{"formula": "BaAg2SnS2Se2", "sg": "C2, No. 5", "case": "(001)-plane biaxial strain: +2%", "xc": "PBEsol", "remark": "without LO-TO splitting", "highest Γ-point phonon frequency [1/cm]": 331}
{"formula": "TiRh2Zn", "sg": "Fm-3m", "xc": "r²SCAN", "electrical resistivity at 300 K [micro-ohm cm]": 13}
{"formula": "NaH2N", "sg": "P21/m, No. 11", "xc": "TPSSh", "calculated E_g^dir [eV]": 3.099}
{"formula": "MgAg2SnTe4", "sg": "I-4, No. 82", "xc": "PET-MAD-S 1.6 (machine-learned potential)", "volume per atom [Å³ per atom]": 34}